DFT results

At the r2SCAN+rVV10 level, a free-standing (111) slab of polar orthorhombic (Pca21) ZrO2 with 5 cation layers (polar c axis, 1 O replaced by N on the positive surface and 1 by F on the negative surface per 46 Å² cell) (remark: not checked against measurements) shows a σ_surf along the 7.17 Å cell vector (tension-positive convention) of 3.57 N/m, a surface stress perpendicular to the 7.17 Å cell edge (tensile positive) of 3.07 N/m and an absolute in-plane shear surface stress parallel to the 7.17 Å cell edge of 0.25 N/m.